Simulation summary

crystal, symmetry, system, functional, calculated band gap [eV], observed
LiMo₃Se₃, P-3, -, HSE06, 0.44, -
Ag5AlS4, P21, -, r2SCAN+rVV10, 0.77, -
ZnAl2Te4, I-4, -, HSE06, 2.45, -
Ba₂Fe₃O₇, R3m, -, HSE06, 4.33, -
Ni₅SiB₂, I4/mcm, -, r2SCAN, 0.00, -
Ba₇SrTi₈O₂₄, I4mm, -, GW (G0W0 from r2SCAN), 3.62, -
Sr₃O(OH)₄, P-3m1, -, HSE06, 5.01, -
Yb₂MoN₄, I4/mmm, -, r2SCAN, 0.00, -
Ag₂AlBO₄, P2₁/c, -, r2SCAN, 1.31, -
Cs₅PtAu₃, P6₃/mmc, -, r2SCAN, 1.25, -
CaC₂As₂, Pm, -, r2SCAN, 0.00, -
LiAlB4C4, Cmce, -, HSE06, 1.83, -
Sc₂NiPt₂Si₂, Pbam, -, r2SCAN, 0.00, -
Bi₂PdB₈N₈, R-3m, -, HSE06, 0.00, -
K2Cu4Fe2S5, I4/mmm, -, PBEsol, 0.00, -
TiW2Ni, Pmmm, -, r2SCAN, 0.00, -
Fe8BeB15, P1, -, r2SCAN, 0.00, -
SrGa2BiAs, C2/m, -, r2SCAN+rVV10, 0.00, -
Al₂SeF₄, C2/m, -, r2SCAN+rVV10, 3.53, -
CsPbVSe₄, P-1, -, HSE06, 2.12, -
Sr₄Sb₂O₉, P2₁/c, start: r²SCAN, GW (G0W0 from r2SCAN), 3.91, -
Al₆WO₁₂, R-3, -, HSE06, 4.21, -
AuSb₂, Pnnm, spin-paired calculation, r2SCAN+rVV10, 0.00, "AuSb2 (C2): band gap 0 eV (a metal, no gap)"
K₂Pt₃TiI₆Cl₆, C2/m, -, HSE06, 1.31, -
In5Ge3, P-3m1, -, PBEsol, 0.00, -
Pt3Zn5Sn2, P-6m2, -, r2SCAN, 0.00, -
Hf2ON2, Cmc21, -, evGW0, 4.93, -
MoPdAg₂, C2/m, -, r2SCAN, 0.00, -
Ag₃GaSiO₅, P-1, -, r2SCAN, 0.10, -
Re(NH₃)₂O(OH)₂·2H₂O, C2, -, HSE06, 2.04, -
Be₄Mn₂B₂O₁₁, Cc, -, HSE06, 2.88, -
Sr₃MnO₄, Pca2₁, -, HSE06, 2.55, -